First-principles data

* Ag4HgGe2S7 in No. 9: r²SCAN calculated largest spacing between adjacent energy levels near the Fermi level 0.925 eV, calculated HOMO-LUMO energy gap ΔE_HL 0.925 eV
* TaVGe in No. 62, (010) slab, 3.4 Å thick film: r²SCAN nearest-neighbor distance averaged over all atoms 2.414 Å, slab thickness d between the centres of the outermost atoms 2.307 Å, shortest interatomic distance 2.151 Å
* Fe5Sn in No. 164, (10-10) slab, 3.5 Å thick film: HISS (remark: doubtful: it includes the strain energy of another functional's geometry) surface formation energy 1.69 J/m2
* SrGaBi in No. 62, (110) slab, 8.4 Å thick film: HSE06 (remark: doubtful: it includes the strain energy of another functional's geometry) surface formation energy 0.51 J/m2
* GaSF, nanosheet: HSE06 electron affinity (EA) 4.24 eV
* Rb2LaOsO6 in No. 225, (110) slab, 9.0 Å thick film: HSE06 electronic density of states near the Fermi level (within about 0.2 eV) 0.296 states/eV per atom
* MgNbCo2 in No. 225, (110) slab, 10.6 Å thick film: r²SCAN work function 4.30 eV
* Ba3EuH4Cl4 in I4mm: PBEsol crystal density 4.662 g/cm3, nearest-neighbor distance averaged over all atoms 2.701 Å, cell length a 6.018 Å, unit-cell edge length c 13.96 Å, mean nearest-neighbour (NN) distance of europium for a coordination number of 4 2.413 Å, mean nearest-neighbour (NN) distance of barium for a coordination number of 4 2.622 Å
* Sn2Ge3 in C2/m, Sb substituting for Ge (site 2 of 3), 1 in 18: PET-MAD-S 1.6 (machine-learned potential) ΔE_sub 0.24 eV
* Sr6TiO8 in No. 225: PBEsol formation energy from the elements -2.93 eV per atom
* Nd2CN2O2 in No. 164: r²SCAN cell volume per atom 15.4 A^3/atom
* Sr5BiAs2 in No. 69, antimony substitutional on arsenic, 1-in-8 replacement: r²SCAN cell length a 12.25 Å, unit-cell edge length b 12.23 Å, unit-cell edge length c 14.92 Å, average distance from the dopant site to its 8 nearest neighbors 3.318 Å, ΔV/V (per-atom volumes) 1.404 %
* L12 VPd3, (111) slab, 11.1 Å thick film: HSE06 net spin moment 0.50 μ_B/atom
* MgScAu2 in No. 194, (10-10) slab, 11.8 Å thick film: vdW-DF2 (remark: doubtful: it includes the strain energy of another functional's geometry) surface formation energy 1.31 J/m2
* InGa3P3As in No. 38, neutral arsenic vacancy defect, supercell size: 32 atoms: PBEsol (remark: doubtful: the moment doesn't fit the electron count, so bands are partly filled on this k-mesh) total spin moment per cell 0.575 μB, largest local magnetic moment (spin contribution) 0.052 μB
* Mg4Ag3In in No. 123: r²SCAN+SOC electronic density of states near the Fermi level (within about 0.4 eV) 0.260 states/eV per atom